| Compound | Space group | System | Method | Remark | Result |
|---|---|---|---|---|---|
| model structure 2 for the SiO2-on-Si(110) system | - | O atom (bonded to 2 Si at 1.61 to 1.62 Å with an angle of 122°; 3.3 Å from the defect's centre; 0.5 Å into the amorphous SiO2 from the interface) at a Si dangling bond (backed by three Si, a centre of the Pb family) (charge 0; spin moment 1 μB; 2.2 Å into the Si from the interface) in a stack | HSE06 ΔSCF | atoms' shifts narrowly missed their lab check; one small model of the interface; the mean of any spin-split line | ΔBE (O 1s, same atom, with defect minus without) -0.02 eV |
| gas-phase dissociative electron attachment e⁻ + Zr(OEt)4 → Zr(OEt)3⁻ + OEt | - | - | r2SCAN-D4//ωB97X-D3(BJ) | not checked against measurements; a structure keeps a stray imaginary mode | thermochemical reaction threshold ΔE(0 K) 4.40 eV |
| Zn(C2H5)(hfac) adsorbed on Rh(111) | - | hfac: hexafluoroacetylacetonate | r2SCAN+rVV10//rev-vdW-DF2 | the same calculation in rev-vdW-DF2 missed its lab check on binding energies; the slab's lower magnetic state isn't used | harmonic Gibbs free energy of adsorption at 10 Pa and 200 °C -1.88 eV; harmonic Gibbs free energy of adsorption at 10 Pa and 300 °C -1.56 eV; harmonic Gibbs free energy of adsorption at 10 Pa and 400 °C -1.24 eV |
| Al2Pt | Fm-3m, #225 | carbon trapped by the platinum vacancy, carbon with 8 Al in its first coordination shell | r2SCAN | - | C vibrational energy ħω (lowest of three modes, frozen host lattice) 24 meV; ħω_2 of C in the frozen host (ω_1 ≤ ω_2 ≤ ω_3) 24 meV; ħω_max of the three C modes (fixed host) 24 meV |
| a free-standing (111) film of 5 cation layers cut from polar orthorhombic (Pca21) ZrO2 | - | polar axis c, with 4 H2O taken up on each face and 1 × (H⁺ taken off on the positive face and H⁺ added on the negative face) per 46 Å² cell | PBEsol on r2SCAN+rVV10 geometries | not checked against measurements | surface energy (mean of both faces, relative to the crystal and free H2O at 0 K) -0.40 J m⁻²; energy measured from the monoclinic (P21/c) bulk and a reservoir of free H2O at 0 K -61.6 meV per cation; parent-crystal ΔE vs. bulk monoclinic (P21/c) 52.3 meV per cation; total adsorption energy E_ads of H2O per cell, referenced to the clean film (negative = exothermic) -9.652 eV |
| H12Si108 model of a-Si:H with 10% H | - | reaction Si-H + H2O → Si-OH + H2 of one molecule with one Si-H bond, at one 1.5 Å bond picked as typical, with the attacked Si bonded to 2 H and 2 Si, and the leaving H to 1 Si | r2SCAN+rVV10 | a learned potential made the glass; some cells of the glass have a lower form | ΔZPE of the pre-reaction complex (vs. free molecule + bare glass) 0.07 eV; ZPE correction to the barrier measured from the separated reactants (free gas and empty glass) -0.06 eV; ΔZPE of reaction (free gas + empty glass → reacted glass + gas-phase by-product) -0.15 eV |
| Gd-doped monoclinic Hf0.5Zr0.5O2 (P21/c) with Gd on 18.8% of cation sites and charge-compensating vacancies on 4.69% of O sites | - | fully relaxed, single Hf13Zr13Gd6O61 SQS | PBEsol | - | mean static relative permittivity at constant strain 18.8; smallest principal value of ε_r^S (static) 16.6; middle principal static relative permittivity at fixed strain 19.4; largest principal static ε_r at constant strain 20.5 |
| α-GaN | - | point defect Ta_Ga, charge state +2, free-carrier scattering neglected, defect concentration 1 × 10²⁰ cm⁻³, directionally averaged | PBEsol (partly with r2SCAN force constants) + T-matrix and Boltzmann transport | the same calculation in r2SCAN missed its lab check on dopants that give free carriers; the defect's scattering is probably a little low; from a small supercell, whose images affect the defect strongly | phonon thermal conductivity at 300 K with defect-induced force-constant changes but no mass difference 152 W/mK |
| fcc Ir | Fm-3m, #225 | (110) single crystal, transport along [1-10], fully diffuse surface scattering (p = 0) | r2SCAN + a Boltzmann size-effect model | not checked against measurements | square-wire resistivity at 295 K and 5 nm linewidth 10.3 μΩ·cm; square-wire resistivity at 295 K and 10 nm linewidth 7.61 μΩ·cm; square-wire resistivity at 295 K and 20 nm linewidth 6.15 μΩ·cm |
| anatase TiO2 with 1 Nd for Ti and 1 interstitial H in 8 formula units | - | lowest arrangement found, stress-free, space group P1, the ideal anatase cell's axes a ≤ b | r2SCAN+rVV10 | not checked against measurements; the cell is polar, so this may be a frozen ferroelectric's response; includes local shifts around the defects | ionic contribution to the polarization based on formal charges 6.5 μC/cm2 |
| gaseous CFCCF | - | - | ωB97M-V//ωB97X-D3(BJ) | not checked against measurements; a ground state's spin is unsure | IE_ad 8.98 eV |
| hydroxylated wurtzite ZnO(10-10), with 3.0 terminal OH, 3.0 bridging OH and 3.0 H2O per nm² | - | band of the antisymmetric O-H stretch of hydrogen-bonded OH2 bonded to Zn (4 modes per cell), 1.3 nm² cell | rev-vdW-DF2 | not checked against measurements | infrared intensity I_⊥ (per cell, field perpendicular to the surface plane) 260 km/mol |
| monoclinic (P21/c) HfO2 with Y on 3.12% of the cation sites, Sc on 3.12% of the cation sites and compensating vacancies on 1.56% of the O sites | - | stress-free, one quasi-random Hf30YScO63 cell | r2SCAN | not checked against measurements | min(a_pc, b_pc, c_pc) 5.130 angstrom; pseudocubic lattice parameter b_pc, with a_pc ≤ b_pc ≤ c_pc 5.188 angstrom; longest pseudocubic lattice parameter 5.297 angstrom |
| beta-Ga2O3 | C2/m | vacancy of O next to interstitial H, on the O site with 3 Ga neighbours at a mean 1.91 Å, net spin 1 μB at charge +2 and 0 μB at charge +1, in a metastable form at charge +1 | HISS | one charge is never the lowest (negative U); the pair isn't bound at some charges; the host also self-traps holes; such values missed their lab check | emission bandwidth at 0 K for hole capture by a center of charge +1 0.54 eV |
| cubic Y2O3 | - | point defect V_Y, charge 0, spin 1/2, on the Y site with 6 O at a mean 2.28 Å, about C2 symmetry, nucleus: Y with 6 O at 2.23 to 2.35 Å, 5.02 Å from the atom with the most spin, mean of 2 alike | DD-PBE0 on HSE06 geometries | - | spin density integrated over the atom's Voronoi cell 0.001 electrons |
| gas-phase dissociation thiophene → C4H3S (SMILES [c]1ccsc1) + H | - | - | ωB97M-V//ωB97X-D3(BJ) | not checked against measurements | D_0 4.97 eV |
| amorphous Si3N4 network | - | one Kr atom, single-cell bottleneck in a ring containing 6 silicon and 6 nitrogen atoms, center-to-nearest-atom distance 1.71 Å in the pristine glass, closest approach 2.45 Å between Kr and N | r2SCAN+rVV10 | not checked against measurements; a learned potential made the glass; bonds of the glass change | permeation activation energy E_P (maximum along the most favorable pathway through the glass, measured from the free gas) 8.66 eV; E_TS − E_min for diffusion (TS: highest point of the easiest path through the glass, min: lowest-energy site) 7.04 eV; ZPE correction to the permeation barrier 0.03 eV |
| CoSi2 | Fm-3m, #225 | Ti solute, chemical potentials bounded by the elemental phases or spontaneous vacancy formation, competing compounds not considered | RPBE on r2SCAN geometries | the same calculation in r2SCAN missed its lab check; this route is in doubt | equilibrium activation energy Q for diffusion via Co vacancies in the Co-rich limit, measured from its lowest-energy site 6.30 eV; equilibrium activation energy Q for diffusion via Co vacancies in the Si-rich limit, measured from its lowest-energy site 3.82 eV |
| InGaZnO4 (amorphous, low density, 4.75 g/cm³) | - | O atom (bonded to 1 In, 1 Ga and 1 Zn; 2.82 Å from the defect) at an O vacancy holding one H (charge +1; as H on metal; the missing O was bonded to 2 In, 1 Ga and 1 Zn; nearest metals Ga at 2.0 Å, In at 2.0 Å, In at 2.5 Å, Zn at 2.8 Å and Zn at 3.5 Å) | HSE06 on r2SCAN geometries | such values missed their lab check; a learned potential made the glass | ¹⁷O quadrupole coupling C_Q (eQV_zz/h) 5.70 MHz |
| gas-phase reaction Hf(SiH3)(NMe2)3 → Hf(NMe2)3 + SiH3 | - | - | ωB97M-V//PBE0-D3(BJ) | not checked against measurements | enthalpy of bond dissociation at 298 K 307.1 kJ/mol; reaction Gibbs free energy at 298 K and 1 bar 258 kJ/mol; reaction Gibbs free energy at 500 K and 1 bar 224 kJ/mol; reaction Gibbs free energy at 700 K and 1 bar 190 kJ/mol |
| electron-attachment-induced dissociation of gaseous MgH into H⁻ and a neutral magnesium atom | - | - | B2GP-PLYP-D3(BJ)//ωB97X-D3(BJ) | not checked against measurements | thermochemical reaction threshold ΔE(0 K) 0.72 eV |
| wet-etch reaction in which aqueous HF2⁻ breaks the Ge-Ge bond of germanium modeled as a GeH(GeH3)2-GeH3 cluster | - | with 3 extra water molecules treated explicitly, 1 mol L⁻¹ etchant, direct pathway involving no adduct | LC-ωPBE-D3(BJ)/SMD//B3LYP-D4 | this method missed its lab check; ωB97M-V's barriers for Ge and SiGe are far above those from measured etch rates | overall free-energy barrier ΔG‡ (25 °C, largest climb from the reactants or any earlier minimum) 177.5 kJ/mol; base-10 logarithm of the per-bond Eyring rate in s⁻¹ at 25 °C and an etchant concentration of 1 mol L⁻¹ -18.3 |
| amorphous Ga-Zn oxide (Ga:Zn = 5:1) | - | Ga atom (bonded to 4 O; 3.33 Å from the defect) at interstitial H (charge -1; as H on metal; nearest metals Ga at 1.6 Å, Ga at 2.1 Å, Ga at 3.0 Å, Ga at 3.1 Å and Zn at 3.3 Å) | r2SCAN | such values missed their lab check; a learned potential made the glass; usually not the lowest form at this charge; includes a lasting rearrangement of the glass | ⁷¹Ga quadrupole coupling constant (C_Q) -15.4 MHz; electric field gradient asymmetry parameter 0.32 |
| clean Ru(0001) | - | reaction OMe* + H* → MeOH (ligand's removal by adsorbed hydrogen; following MeOH → OMe* + H*), slab model with a 1.01 nm² lateral cell | r2SCAN+rVV10 | - | R(H-O) in the transition-state geometry, new bond 1.43 angstrom; length of the shortest of 3 scissile H–Ru bonds in the TS geometry 3.57 angstrom; length of the longest of 3 scissile H–Ru bonds in the TS geometry 5.63 angstrom; length of the shortest of 3 scissile O–Ru bonds in the TS geometry 2.08 angstrom; length of the longest of 3 scissile O–Ru bonds in the TS geometry 3.69 angstrom; lower bound on the imaginary mode frequency at the first-order saddle point 1209 cm-1 |